First-principles data

tetragonal barium molybdate, Cl$_\text{O}$ defect by r2SCAN with HSE06 band edges -> ZPL position for hole capture by a center of charge 0 3.64 eV, E$_{rel}$ (h⁺ capture at q = 0) 0.89 eV, mean phonon energy E$_{ph}$ for capture of a hole by the 0 charge state 75 meV, lower-bound estimate of the Huang–Rhys parameter S for hole trapping in charge state 0 11.9, classical hole capture barrier (q = 0) 2.11 eV, luminescence band maximum for radiative capture of a hole by the defect with charge 0 2.74 eV
Sn$_{0.762}$Nb$_{0.238}$Se$_2$ (space group P$\bar{3}$m1, trigonal), random solid solution by HSE -> computed bandgap energy 0.51 eV
TiW3 (space group P4/mmm), neutral Ti vacancy, Ti-rich by r²SCAN -> formation energy 4.03 eV
(001) orthorhombic Ba$_5$P$_4$ surface (space group Cmce, orthorhombic), outermost layer 2 Ba, subsurface P by r2SCAN+rVV10 -> surface energy per unit area 0.55 J m-2
(01$\bar{1}$) triclinic K$_2$CdCr$_2$O$_8$·2H$_2$O surface (space group P$\bar{1}$, triclinic), outermost layer KH, subsurface O by r²SCAN -> direction-averaged surface stress (tensile positive) 0.0 N/m
rhombohedral TlDySe$_2$ (space group R$\bar{3}$m, rhombohedral) by r2SCAN+rVV10 with HSE06 band edges -> p-type pinning energy E$_{pin}$(p) − E$_{VBM}$ -1.09 eV, n-type doping limit below the CBM 0.64 eV
Ni0.25Fe0.75CO3 (space group R-3c), random alloy by r2SCAN+U -> mean magnitude of m$_s$(Fe) inside atomic spheres 3.49 μ_B, mean magnitude of m$_s$(Ni) inside atomic spheres 1.73 μ_B
bixbyite In2O3 (space group Ia-3), Mg on In's site next to a vacancy of In by r²SCAN -> binding energy for (Mg$_\text{In}$–V$_\text{In}$) (q = -1) formed from Mg$_\text{In}$ (q = -1) + V$_\text{In}$ (q = 0) (positive if bound) 0.37 eV, binding energy for (Mg$_\text{In}$–V$_\text{In}$) (q = -3) formed from Mg$_\text{In}$ (q = -1) + V$_\text{In}$ (q = -2) (positive if bound) -0.37 eV
(111) cubic Cr$_3$Al surface (space group Pm$\bar{3}$n, cubic), outermost layer half a plane of Cr, subsurface Al by r²SCAN -> workfunction 4.08 eV
monoclinic BiScS$_3$ (space group P2$_1$/m, monoclinic), S$_\text{i}$ defect, in the growth that favours it most by r2SCAN+rVV10 with HSE06 band edges (remark: further charges may be stable) -> defect formation energy at mid-gap 0.75 eV
cubic ordered Ga$_{0.25}$Al$_{0.75}$P (space group P$\bar{4}$3m, cubic), V$_\text{Al}$ defect by r2SCAN with HSE06 band edges (remark: further charges may be stable) -> number of unpaired electrons in the +3 charge state 0.00, number of unpaired electrons in the +1 charge state 0.00, number of unpaired electrons in the -1 charge state 2, number of unpaired electrons in the -2 charge state 1, number of unpaired electrons in the -3 charge state 0.00
(011) orthorhombic WRu$_3$ surface (space group Pmm2, orthorhombic), outermost layer half a plane of Ru, subsurface W by r²SCAN -> workfunction 4.48 eV
CaGe2O5 (space group Pbam), N on O's site, site 4h at 0.16 0.07 0.5 by r2SCAN with HSE06 band edges (remark: further charges may be stable) -> transition level ε(0/-1) measured from the VBM 2.62 eV, transition level ε(0/-1) measured down from the CBM 2.26 eV
Sr6Zn2N (space group P21/c), (001) surface, ending in half a plane of Sr over 2 Zn and, on the other side, ending in half a plane of Sr over 2 Sr by r²SCAN -> average surface formation energy 0.57 J m-2, mean direction-averaged surface stress (tensile positive) 0.3 N/m
trigonal SrZn$_2$As$_2$ (space group P$\bar{3}$m1, trigonal), H$_\text{i}$ defect, in the growth that favours it most by r2SCAN with HSE06 band edges -> defect formation energy at mid-gap 1.55 eV
ceria (CeO$_2$) (space group Fm$\bar{3}$m, cubic), C$_\text{O}$ defect by r2SCAN with HSE06 band edges (remark: further charges may be stable) -> number of unpaired electrons in the 0 charge state 2, number of unpaired electrons in the -1 charge state 1, number of unpaired electrons in the -2 charge state 0.00
PuB6 (space group Pm-3m), (100) surface, ending in B over 4 B by r²SCAN -> workfunction 4.03 eV
hexagonal Ba$_3$(BO$_3$)As (space group P6$_3$/mmc, hexagonal), V$_\text{As}$ defect by DD-RSH-CAM (remark: further charges may be stable) -> transition level ε(+2/+1) measured from the VBM 1.13 eV, transition level ε(+2/+1) measured down from the CBM 1.74 eV, transition level ε(+1/0) measured from the VBM 2.81 eV, transition level ε(+1/0) measured down from the CBM 0.06 eV
tetragonal ordered BeTe$_{0.5}$S$_{0.5}$ (space group I$\bar{4}$2d, tetragonal), N$_\text{Te}$ defect by HSE -> transition level ε(0/-1) measured from the VBM 0.13 eV, transition level ε(0/-1) measured down from the CBM 2.86 eV
(101) tetragonal Sc$_3$RuGa$_2$ surface (space group P4/mmm, tetragonal), outermost layer ScGa, subsurface ScRu by r²SCAN -> surface energy per unit area 1.77 J m-2
GaN (gallium nitride), Li$_\text{Ga}$–Mg$_\text{Ga}$ center by r²SCAN -> transition level ε(-1/-2) measured from the VBM 0.58 eV, transition level ε(-2/-3) measured from the VBM 1.46 eV
orthorhombic Ca$_2$MgAs$_2$ (space group Cmc2$_1$, orthorhombic), H$_\text{i}$ defect, in the growth that favours it most by r2SCAN+rVV10 with HSE06 band edges -> defect formation energy of the +1 charge state for E$_F$ at the valence band edge 0.63 eV, defect formation energy of the -1 charge state for E$_F$ at the valence band edge 2.31 eV
monoclinic Bi$_3$AsTe$_3$ (space group P2$_1$/m, monoclinic) by r2SCAN+rVV10 -> first-neighbor distance r(Bi–As) 2.87 angstrom, first-neighbor distance r(Bi–Te) 2.95 angstrom
(001) triclinic Fe$_7$Al$_{12}$ surface (space group P$\bar{1}$, triclinic), outermost layer half a plane of Al, subsurface Al and Fe and, on the other side, outermost layer half a plane of Al, subsurface Al, Al and Fe by r²SCAN -> average surface formation energy 1.86 J m-2, mean direction-averaged surface stress (tensile positive) 1.2 N/m
Mg2ZnSeS2 (space group Cmc21), Mg vacancy by r2SCAN with HSE06 band edges -> emission linewidth at 300 K for electron capture by the -1 charge state 0.40 eV
(10$\bar{1}$) monoclinic CaBiCuSe$_3$ surface (space group P2$_1$/m, monoclinic), outermost layer Ca, subsurface Se by r2SCAN+rVV10 -> direction-averaged surface stress (tensile positive) -0.7 N/m
Gd2SiI2 (space group P-3m1) by r2SCAN+rVV10 -> magnitude of the Gd spin magnetic moment with spin-orbit coupling 7.03 μ_B
(010) orthorhombic ordered InAs$_{0.75}$P$_{0.25}$ surface (space group Pmm2, orthorhombic), outermost layer InAs, subsurface InP, from the bulk band edges by HSE -> conduction band minimum below the vacuum level 4.63 eV
Ba2VSi2O8 (space group P4bm), (110) surface, ending in Ba over 2 O and, on the other side, ending in SiO over 2 O by r2SCAN+U -> average surface formation energy 1.14 J m-2, surface LUMO depth below the bulk conduction band minimum 0.78 eV, mean direction-averaged surface stress (tensile positive) 0.2 N/m
ferroelectric orthorhombic hafnium oxide, N$_\text{O}$–Si$_\text{Hf}$ center by r²SCAN (remark: N_O–Si_Hf(+4) has rearranged away from the named sites) -> transition level ε(+4/+3) measured from the VBM 0.69 eV
monoclinic Pd$_2$ZrTe$_3$ (space group P2$_1$/m, monoclinic) by r2SCAN+rVV10 -> first-neighbor distance r(Pd–Te) 2.65 angstrom, first-neighbor distance r(Zr–Te) 2.84 angstrom
(111) cubic V$_3$Sn surface (space group Pm$\bar{3}$n, cubic), outermost layer Sn, subsurface 3 V by r²SCAN -> workfunction 4.24 eV